Compound; Symmetry; System; Method; Remark; Magnetic moment [μB per atom]; observed
MnFeAuAl3; I4/mmm; -; PBEsol+SOC; -; 0.34; -
Cs2SrMnI2Br4; I4/mmm; -; TASK; -; 0.50; -
Nd2PSb; P4/mmm; on the lattice of La2PSb; PBEsol; -; 1.52; -
Mg2TiCd; P4/mmm; -; rSCAN; not the ground state; 0.47; -
Sr3Fe2O5; Immm; at 2 GPa; PBEsol; -; 0.49; -
MnPb2; I4/mcm; on the lattice of MnSn2; r2SCAN; -; 1.20; -
VPd3; Pm-3m; +2.25% uniaxial strain along [111]; LAK; "not the ground state; doubtful"; 0.39; -
tetragonal MnN; -; +0.8% biaxial strain in the (001) plane; PBEsol; -; 0.00; -
NbFePtPd; I-4m2; on the lattice of VFePtPd; mBEEF; -; 0.47; -
MgScCoNi3; R3m; -; vdW-DF2; -; 0.25; -
Mo3Co; Pm-3n; on the lattice of Mo3Al; LDA (VWN); -; 0.31; -
MnVF6; R-3; -; r2SCAN; -; 0.75; -
WCo3; I4/mmm; -; PBEsol+SOC; -; 0.40; -
BaIrGeO6; P312; -; HSE06; not the ground state; 0.33; -
La2Ni2O3N; Fmmm; -; r2SCAN; -; 0.17; -
FeC2N2S2; C2/m; -1.5% uniaxial strain along [100]; r2SCAN+rVV10; not the ground state; 0.57; -
Sr2Cr3As2O2; I-4m2; at 4 GPa; HISS; -; 0.34; -
Ti3MnFe2; P4/mmm; at 2 GPa; LDA; -; 0.00; -
L12 FePt3; Pm-3m; +1.6% biaxial strain in the (001) plane; WC; not the ground state; 1.07; unstrained FePt3 (disordered fcc, Fm-3m): saturation moment per atom = 1 μB (disordered by cold working, low temperature)
double perovskite Ba2FeWO6; Fm-3m; -; HSE12; -; 0.40; -
TiWCrC3; P3m1; -; r2SCAN; -; 0.37; -
MgVBr4; P2/m; -; r2SCAN+D3(BJ); -; 0.50; -
SrCaMnSeO6; I-4; -; vdW-DF2; not the ground state; 0.30; -
BaMnWO6; P312; +1% uniaxial strain along [11-20]; PBEsol; -; 0.33; -
MnFeIn2; Fm-3m; -; PBEsol; -; 1.26; -
Ti2FeCoAl8; I4/mmm; -; r2SCAN+SOC; -; 0.08; -
BaVNiAs2; I-4m2; -; PBEsol+SOC; -; 0.21; -
Pd2NiGa; P4/mmm; -; HSE06; -; 0.28; -
CuMoF6; R-3; -; PBEsol+SOC; -; 0.12; -
MnFe2Pt3; P4/mmm; -; r2SCAN; not the ground state; 1.98; -
MgMn3SeSTe2; Pm; -; HSEsol; not the ground state; 1.88; -
MnNi2Ga; P4/mmm; -; r2SCAN+rVV10; -; 1.18; MnNi2Ga (Fm-3m): saturation moment per atom = 1.05 μB